Crystal  Space group  System  Functional  Remark  Defect formation energy [eV]
ordered Mg0.2Zn0.8O  #8  neutral interstitial H, 30-atom cell, chemical potentials of the pure elements  DFT (PBE)  doubtful: it includes the strain energy of another functional's geometry  1.57
ordered In0.75Al0.25As  #160  neutral antisite Al on the As sublattice (site 4 of 4), 32-atom cell, chemical potentials of the pure elements  DFT (PBEsol)  -  2.04
IrO4Ti  #65  neutral Ir vacancy defect, 24-atom cell, chemical potentials of the pure elements  DFT (PBE)  -  3.12
AsGa6N3P2  #1  neutral Ga vacancy defect (site 1 of 6), 24-atom cell, chemical potentials of the pure elements  DFT (PBEsol)  -  1.70